| Formula | Symmetry | Case | Method | Remark | Result |
|---|---|---|---|---|---|
| YRhBi2 | P4/nmm | neutral V_Y center, 32 atoms per supercell | BEEF-vdW | - | density of states within about 0.4 eV of the Fermi level 0.668 states/eV per atom |
| Ti4Cr3N7 | I4mm | - | BEEF-vdW | not the ground state | density of states within about 0.4 eV of the Fermi level 0.459 states/eV per atom; spin polarisation near the Fermi level 11.71 %; largest spin moment on one atom 2.467 μB |
| ZrTiSe3Te | Pm | - | r2SCAN+D3(BJ) | - | density of states within about 0.4 eV of the Fermi level 0.293 states/eV per atom |
| Mg3Sc4Hf | P4/mmm | - | r2SCAN meta-GGA | - | density of states within about 0.2 eV of the Fermi level 0.933 states/eV per atom |